| Compound | Space group | System | Theory | Remark | Result |
|---|---|---|---|---|---|
| amorphous SiO2 with 4.1 OH/nm² | - | reaction C3H9OSi* + H* → C3H10OSi at a full inhibitor layer of hexamethyldisilazane (bound by SiMe3(NHSiMe3) + H* → SiC3H9* + SiC3H11N; 2.8 per nm²), cell footprint 1.45 nm² | ωB97M-V//r²SCAN+rVV10 | r2SCAN+rVV10 missed its lab check on layers' densities and losses; a lower path may exist; an unconfirmed saddle; one patch of a glass that a learned potential made; the slab has a lower form | kinetic barrier 1.52 eV |
| atomic O adsorbed on Al-terminated RuAl(100) precovered with 20.5 O per nm² | - | 1.07 nm² of surface per periodic cell | r²SCAN+rVV10//rev-vdW-DF2 | the same calculation in rev-vdW-DF2 missed its lab check on clean surfaces; the surface itself rearranges; an adsorbed state may be short-lived; the layer has a lower arrangement that the search missed; may include a further rebuilding of the surface | formation energy referenced to gas-phase H2O and H2 -1.73 eV; ΔΔE_ads vs. clean surface (positive = weaker binding) -0.78 eV |
| one Ag atom on suspended single-layer 1H-WS2 with a pair of neighbouring V_S in the upper face | - | - | r²SCAN+rVV10 | this method missed its lab check | E_ads at the most favorable site, referenced to the isolated atom, positive for binding 2.45 eV; transition-state energy for penetration relative to the free atom 3.58 eV; formation energy at the most stable site, referenced to bulk Ag 0.72 eV; energy relative to bulk Ag at the transition state for passing through 6.75 eV; energy of the lowest-energy site referenced to the adatom on the pristine sheet -1.74 eV; energy relative to an adatom on the pristine sheet at the transition state for passing through 4.29 eV |
| zinc-blende gallium monophosphide | - | phosphorus–gallium divacancy (V_P–V_Ga), charge +1, spin 1/2, about Cs symmetry, nucleus: Ga with 4 P at 2.34 to 2.41 Å, 5.77 Å from the atom with the most spin, mean of 2 alike | DFT-HSE06 | the isotropic part lacks core polarization | ⁶⁹Ga principal hyperfine coupling constant (smallest in magnitude) 35.0 MHz; ⁶⁹Ga principal hyperfine coupling constant (second largest in magnitude) 35.6 MHz; ⁶⁹Ga principal hyperfine coupling constant (largest in magnitude) 50.4 MHz |
| gas-phase dissociative ionization e⁻ + ZnEt(SH) → ZnEt + SH⁺ + 2 e⁻ | - | - | ωB97M-V//ωB97X-D3(BJ) | not checked against measurements | 0 K thermochemical threshold energy 14.06 eV |
| SiHCl(ads) → SiCl(ads) + H(ads) on CoSi(100) with mixed Co/Si termination | - | - | RPBE//rev-vdW-DF2 | - | reaction barrier measured from the adsorbed reactant 0.15 eV |
| H-terminated Si(111) except at the reaction site | - | reaction Ge2H6(g) → Ge2H5* + H* (dissociative adsorption) at two neighbouring top atoms (bare Si and bare Si), cell cross-section 1.15 nm² parallel to the surface | RPBE//r²SCAN+rVV10 | not checked against measurements | E_ads before reaction (negative = bound) -0.01 eV; overall reaction energy, from the separated reactants to the product -2.11 eV |
| amorphous Si3N4 with 4.3 NH2 and 4.3 NH per nm² | - | reaction N-H* + HfCp(NMe2)3 → N-Hf(C5H5)(NMe2)2* + HNMe2 (HfCp(NMe2)3 = (cyclopentadienyl)tris(dimethylamido)hafnium) at a full inhibitor layer of benzenethiol (bound by PhSH + NH2* → C6H5S* + NH3; 3.4 per nm²), less one molecule per cell,, 1.16 nm² cell, gas at 10 Pa | transition-state theory on optB88-vdW//r²SCAN+rVV10 | not checked against measurements; its edge-sharing tetrahedra may be unusually reactive; one patch of a glass that a learned potential made; the slab has a lower form; with estimated vibrations | log₁₀ of the net reaction rate per surface site (s⁻¹) at 150 °C, side reactions ignored -14.2; log₁₀ of the net reaction rate per surface site (s⁻¹) at 250 °C, side reactions ignored -12.6; log₁₀ of the net reaction rate per surface site (s⁻¹) at 350 °C, side reactions ignored -11.4 |
| wurtzite AlN (10-10) slab model (space group P63mc, 6 cation layers, no substrate) | - | 2×1 slab model with a 31 Å² cross section, 2 HCl added to each of its two faces | PBEsol on r²SCAN+rVV10 geometries | not checked against measurements | γ_surf (mean of both faces, relative to the crystal and free HCl at 0 K) -0.76 J/m²; energy with respect to bulk wurtzite (P63mc) and gas-phase HCl at 0 K -121.2 meV per cation; reaction energy per HCl taken up by the bare film (negative if exothermic) -2.992 eV |
| Al(CH3)2ClF(ads) → Al(CH3)2Cl(ads) + F(ads) on IrAl(110) with mixed Al/Ir termination | - | - | rev-vdW-DF2 | this method puts whole depositions too far uphill | ΔE_rxn (species adsorbed separately) 0.36 eV |
| a-Ga-Zn-O (cation ratio Ga:Zn = 1:5) | - | Zn atom (neighbours O at 1.89, 1.99 and 2.08 Å; H at 1.56 Å; nearest metal Zn at 2.80 Å; 1.56 Å from the defect) at an O vacancy holding one H (charge -1; as H on metal; the missing O was bonded to 4 Zn; nearest metals Zn at 1.7 Å, Zn at 2.1 Å, Zn at 2.2 Å, Zn at 2.7 Å and Ga at 3.1 Å) | LAK ΔSCF on r²SCAN geometries | not checked against measurements; a learned potential made the glass; it may ionize in a larger cell; metals trap two of the electrons, and in HSE06 such forms are almost never as stable as charge +1; without the cell's charged background, about 0.2 eV higher per unit of positive charge | core-electron binding energy shift ΔCEBE of Zn 2p from the Zn mean in the defect-free film -0.31 eV |
| NO adsorbed on N/Ti-terminated TiN(100) | - | 1.07 nm² of surface per periodic cell | r²SCAN+rVV10//rev-vdW-DF2 | not checked against measurements; the surface itself rearranges | adsorption energy per adsorbate averaged over the adlayer, 13.0 per square nanometre, negative if bound -1.51 eV; adsorption energy per adsorbate averaged over the adlayer, 14.9 per square nanometre, negative if bound -1.42 eV |
| shorted FeCAP made of (001)-oriented Pca21 Hf0.5Zr0.5O2 and Mo(110) electrodes | - | 8 cation planes thick, ordered alloy, bcc Mo strained to fit the film, abrupt single-domain model, polarization counted from cubic fluorite, with 1/2 H added for each outermost cation at its top interface, at the top electrode | PBEsol on r²SCAN+rVV10 geometries | the same calculation in r2SCAN+rVV10 missed its lab check; includes any change in the interface's bonding | ΔΦ_B for electrons (P away from electrode − P toward electrode) -0.23 eV |
| an O vacancy with added 2 H near the interface of HfO2 on Si(001) | - | 0.3 Å into the amorphous HfO2 from interface 1, the upper (001) face of Si against HfO2 | DFT-HSE06 | one site in one model; shallow levels aren't counted; the passivant doesn't stay bonded at the defect; its depth differs with its charge | stable charge state at the Si VBM 2 e; defect charge state with the Fermi level at the Si conduction band edge 0.00 e |
| CH2CHC adsorbed on the Si-terminated NiSi2(111) surface | - | - | RPBE//rev-vdW-DF2 | the same calculation in rev-vdW-DF2 missed its lab check | formation energy referenced to gas-phase CH4 and H2 4.53 eV |
| clean (0001) surface of ruthenium | - | H2O adsorbed on a full inhibitor layer of butanal (bound by butanal → C4H7O* + ½ H2; 3.8 per nm²), cell footprint 1.57 nm² | transition-state theory on r²SCAN+rVV10 | this method missed its lab check on layers' densities and losses; includes a rearrangement of the surface | E_a(molecular desorption, 250 °C) in the Arrhenius rate law 0.47 eV; log10 of the pre-exponential factor for molecular desorption in s⁻¹ at 250 °C 16.8; log10(k_des/s⁻¹) for molecular desorption at 150 °C 11.2; log10(k_des/s⁻¹) for molecular desorption at 250 °C 12.3; log10(k_des/s⁻¹) for molecular desorption at 350 °C 13.0 |
| Si–Si bond cleavage in the silicon cluster model Si(OH)3-SiH3 by aqueous HO2⁻ with the O–O bond left intact | - | associative pathway, 3 additional explicit waters, etchant concentration 1 mol/L | PBE0-D3(BJ)/SMD//B3LYP-D4 | this method missed its lab check | Gibbs energy ΔG of the post-reactive complex relative to the reactants at infinite separation (25 °C) -78.4 kJ mol⁻¹ |
| antipolar o-ZrO2 (Pbca) with Ti substituted at 12.5% of the cation sites | - | unstressed, disorder represented by a single Zr28Ti4O64 quasirandom cell | DFT (LDA) | not checked against measurements | E − E_Pca2_1 -9.7 meV per formula unit |
| perovskite (BaTiO3)_8 containing 6 substitutional Ca at Ba positions | - | one quasi-random supercell, stress: none, space group: P42mc, pseudocubic axes: a ≤ b ≤ c | DFT-PBEsol | the same calculation in PBEsol on the r2SCAN+rVV10 structure missed its lab check | ion-clamped dielectric constant in the a direction 6.10; high-frequency dielectric constant along b 6.10; optical dielectric constant along the c axis 5.59 |
| wurtzite gallium mononitride | - | vacancy-Fe pair (V_N–Fe_Ga), charge +3, spin 5/2, about C3v symmetry, nucleus: Ga with 4 N at 1.93 to 1.95 Å, 5.0 Å from the atom with the most spin, mean of 3 alike | PBEsol on HSE06 geometries | the isotropic part lacks core polarization | ⁶⁹Ga isotropic hyperfine coupling 0.69 MHz; ⁶⁹Ga anisotropic hyperfine parameter b (A∥ = a + 2b) 0.14 MHz |
| amorphous In-Zn oxide (In:Zn = 1:1) | - | In atom (bonded to 6 O; 3.91 Å from the defect) at an O vacancy (charge 0; the missing O was bonded to 2 In and 1 Zn; nearest metals In at 1.7 Å, Zn at 1.7 Å, In at 1.8 Å, Zn at 3.4 Å and Zn at 3.5 Å) | HSE06 on r²SCAN geometries | such values missed their lab check, which had only other elements; a learned potential made the glass | ¹¹⁵In C_Q -167 MHz |
| gaseous NClBr⁻ | - | triplet, in loosely held pieces, anion of: bromochloronitrogen | B2GP-PLYP-D3(BJ)//ωB97X-D3(BJ) | - | ΔE_elec(singlet − triplet) 0.37 eV |
| amorphous GeO2 | - | reaction Ge-O + H2 → Ge-H + H-O of one molecule with one Ge-O bond, at one 1.74 Å bond picked as typical, with the attacked Ge bonded to 4 O, and the leaving O to 2 Ge at an angle of 126° to the bond, with the molecule beside it, before it reacts | r²SCAN+rVV10 | a learned potential made the glass | Bader charge on the attacked Ge atom 2.50 e; Bader effective charge of the departing O atom -1.25 e; partial charge (Bader) on the attacking H of the molecule -0.01 e; partial charge (Bader) on the transferred H 0.01 e |
| reaction [NbO(OH)3(H2O)2] + H2O2 ⇌ [NbO(O2)(OH)(H2O)3] + H2O in aqueous solution | - | ligand, in any protonation state: peroxide | r²SCAN-D4/SMD//B3LYP-D4 with 12 explicit outer waters | not checked against measurements, and ωB97M-V/SMD's mean absolute error on binding constants is 1.8 log units | log_10 K (25 °C) 8.4 |
| Cu | Fm-3m | solute W on the (100) surface, unreconstructed, with the step along [011], on the vicinal (9 -1 1) surface with terraces 11.4 Å wide, one W per 7.6 Å of step, with W in place of a top-layer Cu atom at the step's foot | DFT-PBEsol | - | W magnetic moment 0.0 μ_B |
| wolfram (W) | Im-3m, No. 229 | Pd on a lattice site | LAK + defect scattering theory | - | Δρ_0/c in the dilute limit 13.7 μΩ cm per at.% |
| the aqueous cleavage of the Si-C bond of Si(OH)3-CH2CH2SiH3 (a cluster model of SiC or SiCO) by HF | - | 3 further explicit waters, etchant at 1 mol/L, associative path | LC-ωPBE-D3(BJ)/SMD//B3LYP-D4 | this method missed its lab check | Gibbs energy change ΔG for forming the prereaction complex from the separated reactants at 25 °C 20.9 kJ mol⁻¹; activation free energy ΔG‡ from the isolated reactants to TS1 at 25 °C (H transfer with formation of the Si-F bond) 74.6 kJ mol⁻¹; G_rel of the intermediate (adduct, 25 °C, separated reactants as reference) 72.4 kJ mol⁻¹; Gibbs energy at 25 °C of the second activated complex (Si–C bond scission and 2 hydrogen transfers) taking the separated reactants as zero 166.9 kJ mol⁻¹; Gibbs energy ΔG of the post-reactive complex relative to the reactants at infinite separation (25 °C) -91.1 kJ mol⁻¹ |
| Cl on O's site in amorphous InGaZnO4 | - | - | HISS | a learned potential made the glass; not checked against measurements | RMS deviation of the O vacancy filling reaction energy from its site average (source ½Cl2, q = 0 unfilled and +1 filled, electron chemical potential at the CBM) 0.58 eV; RMS deviation of the O vacancy filling reaction energy from its site average (source ½Cl2, q = +2 unfilled and +1 filled, electron chemical potential at the CBM) 0.57 eV |
| p(2×1)-O/Mo(110) (0.5 ML, threefold hollow) | - | surface Mo atom (bonded to 2 O and 10 Mo, and to N of the adsorbate; 1.0 Å below the adsorbate-free surface's top heavy atom) beside reacted ZrCp(NMe2)3 (split into C9H17N2Zr (on Mo and O) and C2H6N (on Mo)), adsorbed at an areal density of 0.89/nm² | r²SCAN ΔSCF on r²SCAN+rVV10 geometries | its lab check passed, but had no case like this; other products may be lower | molybdenum 3d5/2 electron binding energy below the Fermi level after calibration against a single experimental peak 228.39 eV; Mo 3d5/2 core-level shift with respect to the substrate line 0.50 eV; initial-state component of the Mo 3d5/2 binding energy shift with respect to the substrate line 0.56 eV; Mo 3d5/2 core-level shift from the substrate line (final-state part only) -0.06 eV |
| a-In–Ga–Zn–O with cation ratio In:Ga:Zn = 10:1:1 | - | In atom (bonded to 5 O and 1 H; to 6 O without the defect; 2.39 Å from the defect) at an O vacancy holding one H (charge +1; as H on metal; the missing O was bonded to 2 In and 1 Ga; nearest metals Ga at 2.0 Å, In at 2.4 Å, In at 2.7 Å, In at 3.1 Å and In at 3.3 Å) | DFT-r2SCAN | not checked against measurements; a learned potential made the glass; without the cell's charged background, about 0.2 eV higher per unit of positive charge; with the core hole its sign may differ | In 1s binding energy shift without final-state effects, relative to the In average in the defect-free film 0.28 eV; In 1s binding energy shift in the initial-state approximation, relative to the same atom without the defect 0.42 eV |
| reaction of HCl with the aluminum silicate model compound Al(OH)2(H2O)-OSi(OH)3 to break the Al–O bond under aqueous conditions | - | extra explicit H2O: 3, etchant: 1 mol/L, preassociated, pathway: metal binds incoming ligand first | ωB97M-V/C-PCM//B3LYP-D4 | this method missed its lab check; the metal has fewer neighbors than in many solids, so may react far more easily than its film; the metal may hold too few waters; ωB97M-V's barriers on metals are below measured ones; forms with a further bridge, which can be much lower, were left out | ΔG‡ at 25 °C (maximum rise in G from the reactants or any prior minimum) 40.7 kJ mol⁻¹; log10 k (Eyring, per bond, k in s⁻¹, 25 °C, 1 M preassociated etchant) 5.7 |
| aqueous conversion of [In(C2H3N3)(OH)(H2O)4]²⁺ (octahedral, singlet, ligand bound by 1 ring N, protonated at ring N) to [In(C2H3N3)(OH)(H2O)5]²⁺ (pentagonal bipyramidal, singlet, ligand bound by 1 ring N, protonated at ring N) | - | balanced by liquid water; ligand, in any protonation state: 1,2,3-triazole | LC-ωPBE-D3(BJ)/SMD//B3LYP-D4 with no outer waters | not checked against measurements | ΔG°(25 °C) 24.8 kJ mol⁻¹ |